Si: silicon with 3 Si removed, in charge state −2, structure 710c4a; PBEsol; energy relative to the starting structure: -1.70 eV